DFT results

| Compound | Space group | System | Method | Volume [Å³ per atom] |
|---|---|---|---|---|
| CsRbSe | P4/mmm | 4 + 4 superlattice | PBEsol | 44.8 |
| TiNbMo2 | C2/m, #12 | - | PBE | 16.4 |